DFT results

Formula  Space group  System  Functional  Remark  Result
BiOF  R-3m  on the lattice of ErOF  MACE-MPA-0+D3(BJ) (machine-learned potential)  without LO-TO splitting  highest phonon wavenumber at q = 0 (without LO–TO splitting) 448 1/cm
tetragonal La4 Li1 S8 Y1  I-4  -  DFT-PBEsol  -  calculated band-gap energy 1.63 eV
tetragonal Al1 Cu1 Pt2  P4/mmm  -  HISS  -  density of electronic states g(E) within roughly 0.2 eV on either side of the Fermi level 0.161 states/eV per atom; average Fermi velocity 8.751 10⁵ m/s
hexagonal F1 Sc1 Se1  P63/mmc  -  DFT-PBEsol  -  bulk modulus B 109 GPa